First-principles data

Calculations on gaseous Ti(NH2NH)F3 with ωB97X-D3(BJ) yield a permanent dipole moment of 5.40 D.
Calculations on an isolated Na⁰–Ag⁰ atom pair (lowest state found, a positive value means Ag is the positive end of the dipole) with scalar-relativistic r²SCAN yield a permanent dipole moment (PDM) at R = 0.2 Å of -2.25 D, a permanent dipole moment (PDM) at R = 0.25 Å of -2.91 D, a permanent dipole moment (PDM) at R = 0.3 Å of -3.39 D, a permanent dipole moment (PDM) at R = 0.35 Å of -3.98 D, a permanent dipole moment (PDM) at R = 0.4 Å of -1.89 D and a permanent dipole moment (PDM) at R = 0.45 Å of 0.96 D.
Calculations on gaseous AlHF2 with PBE0-D3(BJ) yield a total dipole moment of 1.41 D, a HOMO level of -10.16 eV, a calculated HOMO/LUMO gap, ΔE_H-L of 9.16 eV, a ZPE of 30.7 kJ mol⁻¹, a S°_298 of 265 J/(mol K) and a harmonic ν̃ of the most intense IR band of 924 cm⁻¹.
Calculations on an isolated Sc⁰–La⁰ atom pair (lowest state found, a positive value means La is the positive end of the dipole) with scalar-relativistic r²SCAN yield a permanent dipole moment (PDM) at R = 0.7 Å of -2.32 D, a permanent dipole moment (PDM) at R = 0.8 Å of 0.32 D, a permanent dipole moment (PDM) at R = 0.9 Å of 2.45 D, a permanent dipole moment (PDM) at R = 1 Å of 2.82 D, a permanent dipole moment (PDM) at R = 1.1 Å of 3.16 D and a permanent dipole moment (PDM) at R = 1.2 Å of 0.75 D.
With rev-vdW-DF2, we obtain for gaseous Mn(CO)5Cl (from the crystal with space group Pnma, 4 formula units per primitive cell) a total dipole moment of 2.59 D, a lowest harmonic wavenumber of 50 cm⁻¹, an average Mn–Cl bond length of 2.369 angstrom and an average Mn–C bond length of 1.844 angstrom.
Calculations on gaseous [InH2(OH)]2 with PBE0-D3(BJ) yield a total dipole moment of 0.01 D, a HOMO level of -7.89 eV, a calculated HOMO/LUMO gap, ΔE_H-L of 6.87 eV, a ZPE of 139.6 kJ mol⁻¹, a S°_298 of 372 J/(mol K) and a harmonic ν̃ of the most intense IR band of 1851 cm⁻¹.
With scalar-relativistic r²SCAN, we obtain for an isolated Ar⁰–K⁰ atom pair (lowest state found, a positive value means K is the positive end of the dipole) a permanent dipole moment (PDM) at R = 0.15 Å of -0.21 D, a permanent dipole moment (PDM) at R = 0.2 Å of -0.58 D, a permanent dipole moment (PDM) at R = 0.25 Å of 0.32 D, a permanent dipole moment (PDM) at R = 0.3 Å of 0.13 D, a permanent dipole moment (PDM) at R = 0.35 Å of -0.48 D and a permanent dipole moment (PDM) at R = 0.4 Å of 2.06 D.
Calculations on gaseous AuMe2(PMe3) (name: dimethyl(trimethylphosphine)gold) with ωB97M-V without VV10//ωB97X-D3(BJ) yield a total dipole moment of 5.71 D.
With ωB97M-V without VV10//ωB97X-D3(BJ), we obtain for gaseous Ge(O)H2 (name: dihydridooxogermanium) a total dipole moment of 4.15 D.
With PBE0-D3(BJ), we obtain for gaseous NbCl5(NMe3) a total dipole moment of 4.64 D, a HOMO level of -8.43 eV, a calculated HOMO/LUMO gap, ΔE_H-L of 4.64 eV, a ZPE of 344.6 kJ mol⁻¹, a S°_298 of 498 J/(mol K) and a harmonic ν̃ of the most intense IR band of 387 cm⁻¹.
With scalar-relativistic r²SCAN, we obtain for an isolated C⁰–As⁰ atom pair (lowest state found, a positive value means As is the positive end of the dipole) a permanent dipole moment (PDM) at R = 0.4 Å of 3.51 D, a permanent dipole moment (PDM) at R = 0.45 Å of 3.72 D, a permanent dipole moment (PDM) at R = 0.5 Å of 3.19 D, a permanent dipole moment (PDM) at R = 0.6 Å of -0.13 D, a permanent dipole moment (PDM) at R = 0.7 Å of -0.75 D and a permanent dipole moment (PDM) at R = 0.8 Å of 0.22 D.
Calculations on gaseous AlH3(PMe3) with PBE0-D3(BJ) yield a total dipole moment of 5.96 D, a HOMO level of -7.36 eV, a calculated HOMO/LUMO gap, ΔE_H-L of 6.85 eV, a ZPE of 351.5 kJ mol⁻¹, a S°_298 of 390 J/(mol K) and a harmonic ν̃ of the most intense IR band of 708 cm⁻¹.